Q: What does DFT-LDA give for stannite-type Cu$_{2}$CdGeTe$_{4}$?
A: The volume is 27 Å^3/atom.

Q: What does r²SCAN give for tetragonal SrLa$_{2}$Cu (No. 99) (with the lattice vectors of SrLa$_{2}$Ag)?
A: The mean density of states in a window of roughly ±0.2 eV centred on E$_{F}$ is 1.207 states/eV per atom, the mean carrier speed at the Fermi energy is 2.525 10⁵ m/s, the direction-averaged ω$_{p}$ is 2.945 eV, the ħω_p,ab is 3.189 eV, the Drude plasma energy ħω_p along the c axis is 2.384 eV and the (ρλ)_avg over directions is 19.78 10⁻¹⁶ Ω m².

Q: What does SCAN+rVV10 give for Ni2CuSn (I4/mmm) (-1% biaxial strain in the (001) plane)?
A: The mean density of states in a window of roughly ±0.2 eV centred on E$_{F}$ is 0.470 states/eV per atom, the mean carrier speed at the Fermi energy is 5.756 10⁵ m/s, the energy difference ΔE with respect to the unstrained lattice is 1.588 meV atom⁻¹ and the mean biaxial stress (tension positive) is -2.215 GPa.

Task: estimate the GGA-PBEsol result for cubic AgNi$_{4}$Sn (No. 216).
Answer: ν (Hill average) 0.379, longitudinal wave velocity of the polycrystalline aggregate 4.808 km s⁻¹, transverse sound velocity v$_{t}$ of the polycrystalline aggregate 2.122 km s⁻¹ and Debye temperature derived from elastic moduli 303.7 K

Q: What does MGGAC give for monoclinic Cu$_{2}$CoCrO$_{4}$ (No. 12) ((001) plane strained biaxially by +2.4%) (remark: doubtful: the run may have ended in a false, metastable or unconverged electronic or spin state)?
A: The magnetization M is 0.2 μB per atom.

Task: estimate the r²SCAN result for rhombohedral Ag$_{2}$SrGeCl$_{6}$ (No. 146).
Answer: volume 27 Å^3/atom

Q: What does HSE give for tetragonal ordered Zr$_{0.5}$Hf$_{1.5}$Ta (No. 123)?
A: The mean density of states in a window of roughly ±0.2 eV centred on E$_{F}$ is 1.332 states/eV per atom.

Q: What does GGA-PBEsol give for Be2CdZn3Te6 (P3m1)?
A: The volume is 27 Å^3/atom.

Q: What does PET-OMat-S (machine-learned potential) give for tetragonal GaAl$_{6}$Sb$_{7}$ (No. 119)?
A: The E$_{f}$ is -0.1 eV per atom.

Task: estimate the rSCAN result for cubic ordered Hf$_{0.75}$Ti$_{0.25}$RhAs (No. 215).
Answer: E$_{f}$ -1.1 eV per atom

Task: estimate the PET-OMat-S (machine-learned potential) result for tetragonal V$_{8}$Rh (No. 139) (-1.2% [001] uniaxial strain).
Answer: energy difference ΔE with respect to the unstrained lattice 1.140 meV atom⁻¹ and uniaxial stress (tension positive) -2.250 GPa

Task: estimate the PET-OMat-S (machine-learned potential) result for RhCuAl2 (Fm-3m).
Answer: compression modulus 152 GPa

Q: What does GGA-PBEsol give for tetragonal Pb$_{4}$CGe$_{3}$ (No. 115) ((001) plane strained biaxially by +3%)?
A: The lowest q = 0 optical phonon frequency ν$_{opt}$ (minus sign if imaginary) is 25.10 1/cm.

Task: estimate the r²SCAN result for cubic ordered Al$_{0.75}$In$_{0.25}$Se (No. 221) (-0.8% [110] uniaxial strain).
Answer: volume 22 Å^3/atom

Task: estimate the r²SCAN+SOC result for LaGa2Ge2 (P-3m1).
Answer: volume 23 Å^3/atom

Task: estimate the GGA-PBEsol result for monoclinic WAlO$_{4}$ (No. 12).
Answer: compression modulus 256 GPa

Task: estimate the PBEsol+D3(BJ) result for monoclinic AgBS$_{2}$ (No. 15).
Answer: orientationally averaged effective hole mass (harmonic average) 0.770 m_e

Task: estimate the PET-OMat-S (machine-learned potential) result for ScPt5Al2 (I4/mmm).
Answer: C$_{44}$ 98.35 GPa, ν (Hill average) 0.308, longitudinal wave velocity of the polycrystalline aggregate 4.529 km s⁻¹, transverse sound velocity v$_{t}$ of the polycrystalline aggregate 2.386 km s⁻¹ and Debye temperature derived from elastic moduli 319.5 K

Q: What does HISS give for tetragonal MnPdNi$_{2}$ (No. 123) (remark: without LO-TO splitting)?
A: The top zone-centre optical mode is 235 1/cm.

Task: estimate the DFT-LDA result for tetragonal ordered Mg$_{0.5}$Cd$_{0.5}$S (No. 122).
Answer: theoretical energy band gap 2.1 eV

Q: What does MN15-L give for tetragonal Mg$_{3}$BN$_{3}$ (No. 123) (+3% (001) biaxial strain, out-of-plane dimension fixed)?
A: The theoretical energy band gap is 0.3 eV.

Q: What does PET-MAD-S 1.6 (machine-learned potential) give for orthorhombic ordered Mg$_{0.75}$Zn$_{0.25}$S$_{0.5}$Te$_{0.5}$ (No. 25)?
A: The compression modulus is 47 GPa.

Q: What does HSE give for trigonal TiW$_{5}$Al$_{2}$C$_{4}$ (No. 156)?
A: The theoretical energy band gap is 0.0 eV.

Q: What does M06 give for HP3-SiS$_{2}$?
A: The theoretical lowest direct bandgap is 5.118 eV.